Computed values

compound  system  theory  remark  result
tetragonal (P42/nmc) phase of HfO2 doped with Yb on 6.25% of cation sites, with 1.56% of the O sites vacant for charge compensation  stress-free, one quasi-random Hf30Yb2O63 cell  r2SCAN+rVV10  -  volume per cation site 33.01 Å³
Mg-Hf co-doped wurtzite Al0.67Sc0.33N with 8.33% Mg and 8.33% Hf on the cation sites  stress-free, one quasi-random Al24Sc16Hf4Mg4N48 cell, uniform polarization reversal through the layered hexagonal structure  r2SCAN+rVV10  -  volume per cation site (at the transition state) 23.13 Å³; c/a ratio (at the transition state) 1.289; computed band gap (at the transition state) 1.81 eV
tetragonal (P42/nmc) ZrO2 with Gd on 6.25% of the cation sites and compensating vacancies on 1.56% of the O sites  clamped to the polar phase's (001) plane at -2% biaxial strain, in its own lowest orientation, one quasi-random Zr30Gd2O63 cell  r2SCAN+rVV10  -  volume per cation site 33.18 Å³; mean in-plane stress (positive if tensile) -6.4 GPa
boron-doped AlN, hexagonal BN-like polymorph with planarity enforced, 4.17% cation-site doping  clamped to the wurtzite phase's (0001) plane at -2% biaxial strain, one quasi-random Al46B2N48 cell  r2SCAN+rVV10  -  volume per cation site 18.35 Å³; c/a ratio 1.537; mean in-plane stress (positive if tensile) -45.8 GPa
polar orthorhombic (Pca21) Hf0.5Zr0.5O2 with Gd on 6.25% of the cation sites and compensating vacancies on 1.56% of the O sites  (111) film at +2% biaxial strain, one quasi-random Hf15Zr15Gd2O63 cell  r2SCAN+rVV10  -  volume per cation site 34.69 Å³; mean polar displacement of the anions from their fluorite sites 0.251 Å; mean in-plane stress (positive if tensile) 6.3 GPa
polar orthorhombic (Pca21) ZrO2 with Lu on 3.12% of the cation sites and Ta on 3.12% of the cation sites  stress-free, one quasi-random Zr30LuTaO64 cell  r2SCAN+rVV10  -  volume per cation site 33.89 Å³; mean polar displacement of the anions from their fluorite sites 0.287 Å
polar Pca2₁ phase of ZrO2 with 9.38 cat.% Mn and compensating vacancies on 4.69% of O sites  stress-free, one quasi-random Zr29Mn3O61 cell  r2SCAN+rVV10  a more distorted form of the stress-free polar phase is lower  volume per cation site 33.79 Å³; mean polar displacement of the anions from their fluorite sites 0.228 Å; net spin moment of the cell (from a start with parallel spins) 15 μB
polar Pca2₁ phase of HfO2 with 9.38 cat.% Ni and compensating vacancies on 4.69% of O sites  stress-free, one quasi-random Hf29Ni3O61 cell  r2SCAN+rVV10  -  volume per cation site 32.83 Å³; mean polar displacement of the anions from their fluorite sites 0.240 Å; net spin moment of the cell (from a start with parallel spins) 6 μB
polar Pca2₁ phase of Hf0.5Zr0.5O2 with 6.25 cat.% Sr and compensating vacancies on 3.12% of O sites  stress-free, one quasi-random Hf15Zr15Sr2O62 cell, uniform polarization reversal with the polar and spacer layers swapping roles  r2SCAN+rVV10  -  volume per cation site (at the transition state) 34.18 Å³; computed band gap (at the transition state) 4.22 eV
polar orthorhombic (Pca21) ZrO2 with La on 6.25% of the cation sites and Nb on 6.25% of the cation sites  (001) film at +2% biaxial strain, one quasi-random Zr28La2Nb2O64 cell  r2SCAN+rVV10  -  volume per cation site 35.51 Å³; mean polar displacement of the anions from their fluorite sites 0.243 Å; mean in-plane stress (positive if tensile) 7.0 GPa
ZrO2:Ge (Pca2₁, Ge on 6.25% of cation sites)  (001) film at -1% biaxial strain, one quasi-random Zr30Ge2O64 cell, uniform polarization reversal with the polar and spacer layers swapping roles  r2SCAN+rVV10  -  volume per cation site (at the transition state) 33.37 Å³; computed band gap (at the transition state) 4.50 eV
ZrO2 (polar orthorhombic, Pca2_1) co-doped with La on 3.12% and Al on 3.12% of cation sites, with charge-compensating vacancies on 1.56% of the O sublattice  stress-free, one quasi-random Zr30LaAlO63 cell  r2SCAN+rVV10  -  volume per cation site 33.91 Å³; mean polar displacement of the anions from their fluorite sites 0.281 Å